the reaction CH2OH* → HCHO* + H* on W(110) | optB88-vdW//rev-vdW-DF2 (remark: the same calculation in rev-vdW-DF2 missed its lab check) | activation barrier relative to the adsorbed reactant: 0.58 eV
hexagonal silicon carbide (SiC) (P6_3mc), PKA on the Si sublattice, single 67.5 eV recoil event, 4H structure, one of the nonequivalent lattice sites, 4-fold coordinated by C, 192-atom simulation cell, T = 0 K, initial velocity along [0.71 0.07 -0.78 1] at 22° to a nearest-neighbor direction, aimed 0.7 Å wide of the C atom 1.8 Å ahead | r2SCAN molecular dynamics | PKA kinetic energy at t = 36.79 fs: 0.72 eV | PKA kinetic energy at t = 55.82 fs: 0.04 eV | PKA kinetic energy at t = 82.1 fs: 1.33 eV | PKA kinetic energy at t = 123.38 fs: 1.40 eV | PKA kinetic energy at t = 183.56 fs: 0.77 eV | PKA kinetic energy at t = 277.49 fs: 0.20 eV
bare buckled-dimer Ge(100), p(2×2) cell, following oxygen adsorption to 1.6 × 10¹⁴ cm⁻², reaction H2O(g) → O(surface) + H2(g), surface unit cell of 1.28 nm² | HSE06//r2SCAN+rVV10 (remark: r2SCAN+rVV10 missed its lab check on metals; a rebuilt layer, which a real surface needn't reach) | integral reaction energy at this coverage, averaged from zero coverage: 0.26 eV
α-quartz silica (P3_221), native O interstitial next to Sn on the Si site, charge +1, spin 1/2, about C1 symmetry, nucleus: Si with 4 O at 1.59 to 1.62 Å, 5.17 Å from the atom with the most spin | PBEsol on HSE06 geometries (remark: the isotropic part lacks core polarization) | isotropic hyperfine interaction with the ²⁹Si nucleus: 0.53 MHz | anisotropic part b of the silicon-29 hyperfine interaction (where A∥ = a + 2b): -0.14 MHz
cubic titanium nitride (TiN) (Fm-3m), O at a vacancy trap on the Ti sublattice | PBEsol on rescaled r2SCAN geometries (remark: not checked against measurements) | common logarithm of the vacancy content per matrix atom that puts half of the O in O–vacancy complexes at 100 °C: -13.2 | common logarithm of the vacancy content per matrix atom that puts half of the O in O–vacancy complexes at 400 °C: -7.8 | common logarithm of the vacancy content per matrix atom that puts half of the O in O–vacancy complexes at 800 °C: -5.3
Ru(C2H5)_ads on ruthenium (10-15) | rev-vdW-DF2 | net atoms-in-molecules (AIM) charge of the adsorbate: -0.13 e | ΔΦ upon adsorption (1 adsorbate per 1.35 nm²): -0.60 eV | largest harmonic frequency of the adsorbed species: 3045 cm-1
removal of one neutral chlorine atom from gaseous GeCl3I⁻ to leave GeCl2I⁻ | ωB97M-V//ωB97X-D3(BJ) (remark: not checked against measurements) | ΔE_diss(0 K): 2.09 eV
reaction TiCpCl3(g) + 5/2 [AlCl3]2(g) + 15/2 H2(g) → Al3Ti(s) + AlCp(g) + AlCl3(g) + 15 HCl(g) | ωB97M(2) with measured sublimation enthalpies and rev-vdW-DF2's formation energy of the solid (remark: the same calculation in ωB97M-V missed its lab check) | enthalpy change of the reaction at 298 K: 19.21 eV